Within r²SCAN, Sr2Pd3In (R-3m) is found to have a small-sphere absorption in water over the 400–700 nm range of 28 μm²/μm³ and a small-sphere absorption in water over the 700–1350 nm range of 4.9 μm²/μm³.
Within r²SCAN, the 99Ru Mössbauer spectrum of RuHfGe₂ (Pbam, #55) is found to have an average isomer shift relative to Ru metal of -0.47 mm/s.
Within r²SCAN, Pd₄ZrSc₂Ge₄ (Immm, #71) is found to have a 450 nm reflectance of 48 %, a 550 nm reflectance of 49 %, a 633 nm reflectance of 50 % and a 650 nm reflectance of 50 %.
Bi₃Mg (Imm2, #44) was studied in r2SCAN+rVV10, where its density of states at the Fermi energy including spin-orbit interaction equals 0.55 per eV per atom.